Within PET-OMat-S (machine-learned potential), a sheet of NbS2 in P63/mmc (1 layer) (remark: doubtful: it includes the strain energy of another functional's geometry) is found to have a formation energy of -1.0 eV per atom.

CaHfSi2 in Amm2 was studied in rVV10 (remark: doubtful: it includes the strain energy of another functional's geometry), where its formation energy equals -0.4 eV per atom.

GeAlAsSe in P4/mmm was studied in PET-OMat-S (machine-learned potential), where its formation energy equals -0.2 eV per atom.

CdSnI2Br2 in C2/m was studied in LDA (remark: doubtful: it includes the strain energy of another functional's geometry), where its formation energy equals -0.9 eV per atom.

Lu4Se3S in Pm-3m was studied in PET-OMAD-S (machine-learned potential), where its formation energy equals -1.6 eV per atom.

LiGeNbO5 in Pnma was studied in SevenNet-l3i5 (machine-learned potential), where its formation energy equals -2.2 eV per atom.

Within PBE+D3(BJ), an atomically thin sheet of beta-magnesium chloride in P-3m1 (1 layer) is found to have a formation energy of -2.0 eV per atom.

Within MACE-MPA-0 (machine-learned potential), NbWB2 in Amm2 is found to have a formation energy of -0.6 eV per atom.

Within r2SCAN, ZrSnO4 in I41/amd (remark: doubtful: it includes the strain energy of another functional's geometry) is found to have a formation energy of -2.6 eV per atom.

HgZnSe2 in P3m1 was studied in SevenNet-l3i5 (machine-learned potential), where its formation energy equals -0.4 eV per atom.

Lu2AlGaO6 in R3 was studied in MACE-MPA-0 (machine-learned potential), where its formation energy equals -3.2 eV per atom.

ZrGeO4 (zirconium germanate) in P21/c was studied in vdW-DF-cx, where its formation energy equals -2.7 eV per atom.

Cs2Ag2I3Cl3 in Fmm2 was studied in SCAN (remark: doubtful: it includes the strain energy of another functional's geometry), where its formation energy equals -1.1 eV per atom.

Within PBE+D3(BJ), an atomically thin sheet of BiSbTe3 (remark: doubtful: it includes the strain energy of another functional's geometry) is found to have a formation energy of -0.1 eV per atom.

Within PET-OMat-S (machine-learned potential), GaSbTe3 in R3m (remark: doubtful: it includes the strain energy of another functional's geometry) is found to have a formation energy of -0.1 eV per atom.

Within PBEsol, MgZnSnSe4 in Aem2 is found to have a formation energy of -0.6 eV per atom.